Simulation summary

| crystal | case | method | remark | interlayer distance between the facing atomic planes of layers 1 and 2 from the bottom [Å] | interlayer distance between the facing atomic planes of layers 2 and 3 from the bottom [Å] | interlayer distance between the facing atomic planes of layers 3 and 4 from the bottom [Å] | interlayer distance between the facing atomic planes of layers 4 and 5 from the bottom [Å] |
|---|---|---|---|---|---|---|---|
| van der Waals stack of 5 WSe$_2$ sheets in the order AbA, CaC, AcA, CaC, AbA | site letters run upward through the stack, cations lowercase and anions uppercase | rev-vdW-DF2 | not checked against measurements | 3.186 | 3.179 | 3.179 | 3.186 |